Computed values

tetragonal Y5AgS8 (I-4) by r2SCAN shifted to the HSE06 gap → refractive index extrapolated to infinite wavelength 2.67, high-frequency dielectric constant 7.13, refractive index at a wavelength of 589 nm 2.86, birefringence Δn at long wavelengths 0.010, birefringence value (Δn) at λ = 589 nm 0.023, Abbe's number 11
orthorhombic FeH2Cl2 (Cccm) by r2SCAN+U+rVV10 shifted to the HSE06 gap → refractive index extrapolated to infinite wavelength 1.68, high-frequency dielectric constant 2.82, refractive index at a wavelength of 589 nm 1.71, birefringence Δn at long wavelengths 0.034, birefringence value (Δn) at λ = 589 nm 0.038, Abbe's number 32